HSE06 at r²SCAN's lattice run on θ-aluminum oxide in C2/m, No. 12, (H_i + Hf_Al) complex, charge -1, Cs symmetry, local vibrational mode: the highest of 3 finished: harmonic vibrational frequency (100-site supercell, single k-point) = 1720 cm⁻¹
PBEsol on rescaled r²SCAN geometries run on AuAl2 in Fm-3m, interstitial Br, most stable site, Br next to 4 Al and 1 Au, host Au displaced off the lattice sites, Br taken from Br2 gas (remark: not checked against measurements; the lowest interstitial has a host atom off its site, which may take a high barrier to reach; in the undisturbed crystal it would dissolve less, bind to vacancies much more strongly and perhaps move faster) finished: solution energy E_sol excluding zero-point energy = 2.77 eV, solution energy with zero-point vibrational energy (ZPVE) evaluated at the r2SCAN level = 2.78 eV
optB86b-vdW on r²SCAN geometries run on nickel monosilicide (NiSi) in Pnma, No. 62, vacancy-mediated Sc diffusion, Ni sublattice, paired with V_Ni, lattice parameters b < a < c (remark: not checked against measurements; an upper bound; activation energies built on it missed their lab check) finished: migration energy along [010] = 2.30 eV, upper bound on the 3D migration barrier = 2.89 eV, energy of the highest solute–vacancy exchange transition state above the lowest-energy solute–vacancy pair = 0.62 eV
LAK on r²SCAN geometries run on non-crystalline In-Zn oxide of metal composition In:Zn = 1:2, In atom (bonded to 6 O at 2.15 to 2.28 Å), pristine, quenched model 5 (remark: such values missed their lab check, which had only other elements; a learned potential made the glass) finished: ¹¹⁵In C_Q = -53 MHz
rev-vdW-DF2 run on subsurface interstitial F under the Si/Ti-terminated C54-TiSi2(131) surface, axes a < b < c, the most weakly bound atom of an adsorbed layer of 5.4 F atoms/nm² (4 per cell), with the others left on the surface, most stable site 2.15 to 4.3 Å deep (remark: metastable, as a structure with a displaced host atom lies lower) finished: height of the fluorine atom over the uppermost atoms of the pristine surface = -3.39 Å, shortest F–Si distance = 1.88 Å, shortest F–Ti distance = 2.01 Å, distance d_F–F to the nearest neighbouring F of the overlayer = 5.53 Å, QTAIM charge of F = -0.91 e
PBEsol run on Ti-substituted Pca2₁ Hf0.25Zr0.75O2, 3.12% of cation sites, stress-free, single Zr24Hf7TiO64 special quasirandom structure, collective polarization reversal through the nonpolar tetragonal intermediate (remark: not checked against measurements) finished: energy barrier for polarization reversal = 45.2 meV per formula unit, ΔE(reversed − initial), same dopant site occupancy = 0.3 meV per formula unit, Ps = ΔP/2 along the c axis = 54.2 μC/cm²
LAK on r²SCAN geometries run on non-crystalline In-Zn oxide of metal composition In:Zn = 5:1, In atom (bonded to 6 O at 2.12 to 2.34 Å) (the 2nd highest in coupling of 3 such), pristine, quenched model 4 (remark: such values missed their lab check, which had only other elements; a learned potential made the glass; the sign means little, as η is near 1) finished: ¹¹⁵In C_Q = -126 MHz
HSE06 run on beta-gallium(III) oxide, (N_O + Li_Ga) complex, charge 0, spin 1/2, on the O site with 3 Ga at a mean 1.91 Å and the Ga site with 6 O at a mean 2.00 Å, about C1 symmetry, nucleus: Ga with 3 O at 1.80 to 1.85 Å and 1 N at 1.94 Å, 1.94 Å from the atom with the most spin finished: CQ(⁶⁹Ga) = -23.3 MHz, EFG asymmetry (Vxx − Vyy)/Vzz = 0.84, net unpaired spin inside the atomic Voronoi polyhedron = -0.001 electrons, integrated s spin density inside the atomic PAW sphere = -0.005 electrons, site-projected net spin of p character (PAW sphere) = -0.007 electrons, d contribution to the site's PAW-sphere spin magnetisation = 0.007 electrons
r²SCAN with semicore states run on non-crystalline Ga-Zn oxide of metal composition Ga:Zn = 5:1, O atom (bonded to 3 Ga and 1 Zn at 1.87 to 2.23 Å), pristine, quenched model 7 (remark: such values missed their lab check; a learned potential made the glass) finished: C_Q(¹⁷O) = 3.34 MHz
r2SCAN run on diamond cubic silicon in Fd-3m, No. 227, (Se_Si + Al_Si) complex, N↑ − N↓ equivalent to 0 μB at q = +1 and 1 μB at q = 0 (remark: this method missed its lab check) finished: ε(0/+) − Ev = 0.59 eV, Ec − ε(0/+) = 0.18 eV
HSE06 run on wurtzite GaN in P63mc, Ca on Ga's site next to In on Ga's site, charge +1, spin 1, about Cs symmetry, nucleus: Ga with 4 N at 1.93 to 1.96 Å, 1.96 Å from the atom with the most spin, mean of 2 alike finished: CQ(⁶⁹Ga) = 22.2 MHz, EFG asymmetry (Vxx − Vyy)/Vzz = 0.16, net unpaired spin inside the atomic Voronoi polyhedron = -0.008 electrons, integrated s spin density inside the atomic PAW sphere = -0.006 electrons, site-projected net spin of p character (PAW sphere) = -0.012 electrons, d contribution to the site's PAW-sphere spin magnetisation = 0.009 electrons
transition-state theory on rev-vdW-DF2//r²SCAN+rVV10 run on Si(110) with all other surface sites terminated by H, reaction CH3* + H* → CH4(g) (recombinative desorption) at two top atoms that face each other across a trough (Si-CH3 and Ge-H), in-plane supercell area of 1.25 nm² (remark: r2SCAN+rVV10 missed its lab check on barriers) finished: log₁₀(k/s⁻¹) from the initial state at 400 °C = -4.4, log₁₀(k/s⁻¹) from the initial state at 600 °C = -0.4, log₁₀(k/s⁻¹) from the initial state at 800 °C = 2.1, log₁₀(k/s⁻¹) from the initial state at 1000 °C = 3.9